DFT results

Crystal, Symmetry, System, Theory, Lowest zone-centre optic mode frequency (negative when imaginary) [1/cm]
Ag2ThAu2Se4, C2/m, -, PBEsol, 33.43
Pb3Se4, C2/m, constrained to the Sn3Se4 lattice, PET-OMAD-S (machine-learned potential), 42.09
antiperovskite Sc3InN, -, "uniaxial strain ∥ [110]: -3.6%, transverse dimensions constant", HSE06, 157.3
Rb2CdF6, Fm-3m, -, HSE06, -273.9